{"formula": "CeScGe", "sg": "I4/mmm, tetragonal", "xc": "r2SCAN", "average Bader volume per Ce atom [Å3]": 25.8, "average Bader volume per Sc atom [Å3]": 16.1, "average Bader volume per Ge atom [Å3]": 33.5}
{"formula": "Cs₂ReBr₂Cl₄", "sg": "I4/mmm, tetragonal", "xc": "r²SCAN+rVV10", "average Bader volume per Cs atom [Å3]": 35.6, "average Bader volume per Re atom [Å3]": 13.8, "average Bader volume per Br atom [Å3]": 34.9, "average Bader volume per Cl atom [Å3]": 30.1}